DFT results

Calculations on the Zr–O cleavage reaction Zr(OSiH3)2(OH)–OSiH3 + H2O2 in water (zirconium silicate cluster model, O–O bond unbroken) (3 added explicit waters, c(etchant) = 1 mol/L, via initial addition of the new group to the metal) with LC-ωPBE-D3(BJ)/SMD//B3LYP-D4 (remark: this method missed its lab check; includes the metal's uptake of water; the metal may hold too few waters; forms with a further bridge, which can be much lower, were left out) yield a Gibbs energy of the reactant complex relative to the separated reactants (25 °C) of -23.0 kJ/mol, a Gibbs energy of the first transition state relative to the separated reactants (Zr-O forms, 25 °C) of 5.5 kJ/mol, a Gibbs energy of the first intermediate relative to the separated reactants (with the bond whole and a new group other than water on the metal, 25 °C) of -13.9 kJ/mol, a Gibbs energy of the second transition state relative to the separated reactants (2 H transfers, 25 °C) of 4.9 kJ/mol, a Gibbs energy of the second intermediate relative to the separated reactants (with the bond whole and a new group other than water on the metal, 25 °C) of -14.1 kJ/mol and a Gibbs energy of the third transition state relative to the separated reactants (2 H transfers, 25 °C) of -7.6 kJ/mol.